formula; space group; system; method; result
SiC; Pnnm; neutral Si vacancy; r2SCAN meta-GGA; change in net magnetic moment per vacancy 0.00 Bohr magnetons
AgBe4SbO7; P6_3mc; -; r2SCAN meta-GGA; average volume per atom 8.8 Å³ per atom
Hf3Zr3Mo4N6S8Br4F2; R3; -; r2SCAN meta-GGA; "shear modulus μ 19 GPa; Young's modulus E 48 GPa"
Pt2Br3F5; P2/c; -; r2SCAN+rVV10; computed electronic band gap 1.25 eV